First-principles data

| Compound | Symmetry | Functional | Result | measured |
|---|---|---|---|---|
| Pd<sub>2</sub>Y<sub>3</sub>Ge<sub>4</sub> | C2/m | r2SCAN | density of states at the Fermi energy 0.32 per eV per atom | - |
| FeGe<sub>3</sub> | P-1 | r2SCAN | Fe 3d PDOS per atom integrated over occupied states 7.0; occupied Fe 3d band center relative to the Fermi level -2.18 eV; Ge 4s PDOS per atom integrated over occupied states 1.5; occupied Ge 4s band center relative to the Fermi level -8.51 eV; Ge 4p PDOS per atom integrated over occupied states 2.6; occupied Ge 4p band center relative to the Fermi level -4.18 eV | - |
| Sc<sub>6</sub>CuSe<sub>5</sub> | C2/m | r2SCAN | plasma energy ħω_p 2.42 eV; rms band velocity at the Fermi level 4.05 ×10⁵ m/s; electrical resistivity times electron MFP 34.8 ×10⁻¹⁶ Ω m²; minimum plasma energy ħω_p 2.31 eV; highest plasma frequency ω<sub>p</sub> in any direction 2.52 eV; ρλ along the most favorable axis 31.7 ×10⁻¹⁶ Ω m² | - |
| GaAuY | Imm2 | r2SCAN | electric field gradient V<sub>zz</sub> at Ga 5.63 ×10²¹ V/m²; EFG asymmetry (Ga) 0.02; modulus of the gallium nuclear quadrupole coupling e²Qq/h 23.3 MHz; highest pure quadrupole resonance frequency of gallium 11.6 MHz | - |
| Zr2Fe3Ga4 | Fmmm | r2SCAN | bulk modulus 132 GPa | - |
| ZnMn2O4 | I41/a | r²SCAN+U | formation enthalpy -1.95 eV/atom | ZnMn2O4 (hetaerolite, I41/amd): formation enthalpy = -1337 kJ/mol (298.15 K) |
| Mn<sub>4</sub>Ta<sub>5</sub>Ti | P4/mmm | r2SCAN | density of states at the Fermi energy 0.40 per eV per atom | - |
| Li2PuZr2Se6 | C2/m | r2SCAN | Pu 6d PDOS per atom integrated over occupied states 2.1; Pu 5f PDOS per atom integrated over occupied states 5.4; occupied Pu 5f band center relative to the Fermi level -0.92 eV; Zr 4d PDOS per atom integrated over occupied states 2.7; Se 4p PDOS per atom integrated over occupied states 4.7; occupied Se 4p band center relative to the Fermi level -3.62 eV | - |
| SnY<sub>2</sub>LaC | P4/mmm | r2SCAN | reflection dip wavelength λ<sub>dip</sub> 460 nm; reflectance at the dip minimum 39 % | - |
| Ba<sub>6</sub>As<sub>3</sub>P | P2<sub>1</sub>/c | r²SCAN+rVV10 | electric field gradient V<sub>zz</sub> at P 2.38 ×10²¹ V/m²; EFG asymmetry (P) 0.23 | - |
| Zr6RhAl2 | P-62m | r2SCAN | single-crystal elastic constant C11 191 GPa; single-crystal elastic constant C12 80.9 GPa; single-crystal elastic constant C13 71.0 GPa; single-crystal elastic constant C33 176 GPa; single-crystal elastic constant C44 58.0 GPa | - |
| SnNiRb<sub>2</sub>F<sub>6</sub> | Fm-3m | HSE06 | theoretical energy gap 4.45 eV | - |
| Cu<sub>5</sub>Pd<sub>2</sub>Fe | Pbam | r2SCAN | J<sub>s</sub> 0.44 T; spin polarisation at the Fermi level -48 % | - |
| MnZn<sub>3</sub>Se<sub>4</sub> | I-42m | r2SCAN | Bader partial charge averaged over Zn sites 0.83 e; Bader partial charge averaged over Mn sites 1.13 e; Bader partial charge averaged over Se sites -0.91 e | - |
| C<sub>8</sub>H<sub>10</sub>Cd<sub>2</sub>N<sub>4</sub>O<sub>10</sub>S | P-1 | r²SCAN+rVV10 | first-neighbor distance r(O–H) 0.98 angstrom; first-neighbor distance r(N–H) 1.03 angstrom; first-neighbor distance r(C–H) 1.08 angstrom; first-neighbor distance r(C–O) 1.25 angstrom; first-neighbor distance r(C–N) 1.31 angstrom; d<sub>NN</sub>(C–C) 1.37 angstrom | - |
| GaPt<sub>2</sub>Mg<sub>4</sub>Si | P-6m2 | r2SCAN | plasma energy ħω_p 4.93 eV; rms band velocity at the Fermi level 10.2 ×10⁵ m/s; electrical resistivity times electron MFP 21.4 ×10⁻¹⁶ Ω m²; minimum plasma energy ħω_p 1.13 eV; highest plasma frequency ω<sub>p</sub> in any direction 5.98 eV; ρλ along the most favorable axis 14.6 ×10⁻¹⁶ Ω m² | - |
| Mg3CrPt12 | P4/mmm | r2SCAN | Cr 3d PDOS per atom integrated over occupied states 4.9; occupied Cr 3d band center relative to the Fermi level -2.11 eV; Pt 5d PDOS per atom integrated over occupied states 9.0; occupied Pt 5d band center relative to the Fermi level -3.42 eV | - |
| AuRh<sub>2</sub>Pu | P4/mmm | r2SCAN | Fermi-level density of states g(E<sub>F</sub>) in the presence of SOC 0.82 per eV per atom | - |
| Hf3AsN | Cmcm | r2SCAN | electric field gradient V<sub>zz</sub> at As -6.12 ×10²¹ V/m²; EFG asymmetry (As) 0.24; modulus of the arsenic nuclear quadrupole coupling e²Qq/h 46.0 MHz; highest pure quadrupole resonance frequency of arsenic 23.2 MHz; electric field gradient V<sub>zz</sub> at N -2.03 ×10²¹ V/m²; EFG asymmetry (N) 0.74 | - |
| Mg2Ir2Si | Immm | r2SCAN | plasma energy ħω_p 5.70 eV; rms band velocity at the Fermi level 7.52 ×10⁵ m/s; electrical resistivity times electron MFP 12.2 ×10⁻¹⁶ Ω m²; minimum plasma energy ħω_p 4.73 eV; highest plasma frequency ω<sub>p</sub> in any direction 7.13 eV; ρλ along the most favorable axis 8.49 ×10⁻¹⁶ Ω m² | - |
| Al<sub>12</sub>AuSc<sub>4</sub> | Im-3m | r2SCAN | interband ε<sub>2</sub> at 0.5 eV 87; interband ε<sub>2</sub> at 0.75 eV 45; interband ε<sub>2</sub> at 1 eV 39; interband ε<sub>2</sub> at 1.25 eV 37; interband ε<sub>2</sub> at 1.5 eV 35; interband ε<sub>2</sub> at 2 eV 33 | - |
| Cu2GaAlSe4 | I-4 | r2SCAN | Se 4p PDOS per atom integrated over occupied states 4.7; DOS-weighted average of E − E<sub>VBM</sub> over occupied Se 4p states -3.87 eV | - |
| MnZnGe<sub>2</sub>O<sub>6</sub> | C2/c | r²SCAN+U | single-crystal elastic constant C44 55.3 GPa; single-crystal elastic constant C55 27.0 GPa; single-crystal elastic constant C66 43.4 GPa; single-crystal elastic constant C15 14.0 GPa; single-crystal elastic constant C25 24.5 GPa; single-crystal elastic constant C35 29.3 GPa | - |
| Mo<sub>4</sub>Ta<sub>3</sub>Ti | P4/mmm | r2SCAN | theoretical fundamental gap including spin–orbit effects 0.00 eV | - |